Calculated properties

Calculations on a neutral O vacancy in RbAgO2 (Pmmm) (32-atom cell) with TASK yield a calculated max. energy gap near E_F of 0.830 eV and a calculated energy gap between occupied and unoccupied states of 0.830 eV.